Computed values

crystal; space group; case; functional; remark; result
CoNiSi2; P4/mmm; (110) face, 11.8 Å film; DFT-PBE; doubtful: it includes the strain energy of another functional's geometry; E_surf 0.68 J m⁻²
WSeTe; P63mc; -; rVV10; -; average volume per atom 23.8 A^3/atom
SrPbHfRuO6; Pmmm; -; DFT-PBE; -; spin polarization around the Fermi energy -43.34 %
SrCu2Sb2; P4/nmm; (100) face, 6.8 Å film; DFT-PBEsol; -; density of states within about 0.2 eV of the Fermi energy 0.410 states/eV per atom